Calculated properties

Ni-Pd-Al-Pb compound NiPd3Al4Pb4 (P-43m) by DFT-r2SCAN -> volume 20.5 Å³ per atom
Y-Ta-Ir-Au compound Y7TaIr6Au2 (Imm2), distant pair by MS-PBEl -> density of states within about 0.4 eV of the Fermi energy 0.573 states/eV per atom
cobalt germanide (Co5Ge) (Cmmm) by DFT (LDA) -> density of states within about 0.4 eV of the Fermi energy 1.422 states/eV per atom, near-E_F spin polarization -43.42 %, max. atomic spin moment m_s 1.356 μ_B
HfIrCoGa (F-43m) by OFR2 -> density of states within about 0.4 eV of the Fermi energy 0.290 states/eV per atom, near-E_F spin polarization 82.09 %, max. atomic spin moment m_s 1.059 μ_B
strontium tantalum vanadium oxide (SrTa2V2O11) (Cm), Re-on-Ta substitution (site 2 of 2), 1 of 4 replaced by DFT-PBEsol -> ΔE_sub 5.26 eV
1T-hafnium diselenide (P-3m1), 2D sheet, thickness of 4 layers by rev-vdW-DF2 -> ionization potential 5.66 eV
Ba2Ti2O5 (P4/mmm) by PBEsol+DMFT -> maximum dynamically screened moment of a d shell in the paramagnetic state 0.226 μ_B, instantaneous d-shell moment (maximum over sites) 1.313 μ_B
Bi1 F1 S1 (P3m1), 2D sheet, thickness of 3 layers by r2SCAN+rVV10 (remark: doubtful) -> ionization potential 7.27 eV
Ba2AuTe2F2 (P-4m2), neutral F vacancy (site 2 of 2), 28-atom cell, from the pure elements by DFT-PBEsol -> energy of formation 4.63 eV
Zr-Ag-Pd-Sn compound Zr2Ag3PdSn2 (Pn-3m) by optB88-vdW (remark: doubtful: it includes the strain energy of another functional's geometry) -> mixing energy relative to ZrPd2Sn and ZrAg2Sn in the Fm-3m structure 1.394 meV atom⁻¹
digallium pentatelluride (Cmc2_1), 2D sheet, thickness of 2 layers by HSE06+D3 (remark: doubtful) -> E_vac − E_CBM 3.86 eV
NbGe2 (P6422), (0001) surface, 9.0 Å film by HSE12 -> computed electronic band gap 0.00 eV; vs measured: bulk NbGe2 (CrSi2 type, P6222): band gap = 0 eV (metallic, no gap)
Cu2 Ge1 Hg1 S1 Te3 (Cm) by DFT-PBEsol -> formation energy -0.14 eV/atom
nickel aluminum carbide (Ni9Al3C) (P4/mmm) by HISS -> density of states within about 0.4 eV of the Fermi energy 0.315 states/eV per atom
scandium indium gallium nitride (Sc3In2GaN6) (P-3m1), C-on-N substitution (next to 3 Ga and 3 In), 1 of 18 replaced by DFT-PBEsol -> ΔE_sub 3.14 eV
Fe1 Sb2 Se4 (P-1) by DFT-PBEsol (remark: not the ground state) -> unit-cell edge length a 3.866 Å, length of lattice vector b 6.579 Å, cell parameter along the c axis 13.58 Å